[PET-MAD-S 1.6 (machine-learned potential)] ScYAl2N4 (R3m): formation energy = -1.61 eV/atom